Calculated properties

1. α-cristobalite SiO$_{2}$(101) with a single-silanol density of 4.9 nm⁻², reaction O-H* + Ta(OEt)5 → O-Ta(OEt)4* + EtOH (first ligand exchange), in-plane supercell area of 1.63 nm²: r2SCAN+rVV10 pre-reaction HOMO level of the slab relative to E$_{vac}$ -8.31 eV, E$_{LUMO}$ of the slab vs. vacuum (before the step) -1.60 eV, surface-normal dipole of the simulation cell at the TS minus that of the surface before reaction (positive outwards) 0.61 e Å
2. β-Si$_{3}$N$_{4}$(0001) with 6.0 × 10¹⁴ Si-H and 6.0 × 10¹⁴ NH cm⁻², etch step (*N)2(*NH)SiH + HF(g) + HF(g) → (*N)2(*NH)SiF + HF(g) + H2(g) (HF replacing H, with a second HF as the proton's relay), simulation cell of 1.50 nm²: r2SCAN+rVV10 vacuum-aligned highest occupied level of the product slab, free of gaseous products -5.27 eV, bottom of the slab's unoccupied states relative to vacuum at the end of the step, with any evolved gas removed -0.74 eV, change in perpendicular dipole moment per cell from the starting surface to the end of the step (positive towards the vacuum, any evolved gas removed) -0.10 e Å
3. (2×1) Si(100) with one fluorine atom chemisorbed on each atom of the surface dimers, etch step (*Ge)(*Si)(*SiF)SiF + F(g) → (*Ge)(*SiF)SiF2 + *Si• (F• breaking the Si-Si back bond; Ge in place of one of the site's Si neighbours), simulation cell of 1.18 nm²: r2SCAN+rVV10 (remark: its k-points omit Γ, so the gap may be too wide) E$_{HOMO}$ (slab, before reaction, vs. vacuum) -6.74 eV, energy of the lowest unoccupied state of the initial slab, referenced to vacuum -5.31 eV, vacuum-aligned highest occupied level of the product slab, free of gaseous products -6.41 eV, bottom of the slab's unoccupied states relative to vacuum at the end of the step, with any evolved gas removed -5.72 eV
4. (2×1) Ge(100) with one hydrogen atom chemisorbed on each atom of the surface dimers, etch step (*Ge)2(*GeH)Ge• + CF4(g) → (*Ge)2(*GeH)GeF + CF3(g) (the dangling bond taking F from CF4), simulation cell of 1.28 nm²: r2SCAN+rVV10 (remark: its k-points omit Γ, so the gap may be too wide) E$_{HOMO}$ (slab, before reaction, vs. vacuum) -4.93 eV, energy of the lowest unoccupied state of the initial slab, referenced to vacuum -4.18 eV, vacuum-aligned highest occupied level of the product slab, free of gaseous products -5.22 eV